Calculated properties

Compound; Space group; Case; Method; Calculated band gap [eV]; lab value
Sr2OTe; P4/nmm, #129; -; DD-RSH-CAM+SOC; 3.24; -
WCo4Al3; I4/mmm, #139; on the lattice of WRu4Al3; WC; 0.00; -
HfSiO4; P2_1/m, #11; -; DD-r2SCANH; 8.01; HfSiO4 (amorphous): band gap = 6.0 eV
PbCdSe2; R-3m; -; evGW0@r2SCAN; 0.92; -
K3Br2ClF6; C2/m, #12; -; HISS; 5.57; -
MoCo5; P-62m, #189; -; optB88-vdW; 0.00; -
SrPbP; P4/nmm, #129; at 1.5 GPa; r²SCAN; 0.00; -
MoWReS5Te; Cm, #8; -; r2SCAN+D3(BJ); 0.00; -
Cs2Sr2PAs; P4mm, #99; -; HSE06; 1.74; -
MgIn2GeN4; I-42m, #121; -; HSE06; 1.99; -
Y2Ni3P4; P-4m2; -; HSE06; 0.00; -
Ba4TlIn3Sb4; Cm, #8; -; PBEsol; 0.31; -
Ti2VPt; P4/mmm; on the lattice of Hf2VPt; HSE06; 0.00; -
Zn6STe5; C222; -; HSE06; 2.16; -
Ti5Ta; P-1, #2; -; optB88-vdW; 0.00; -
SnCd4Se5; I-4, #82; -; LDA; 1.19; -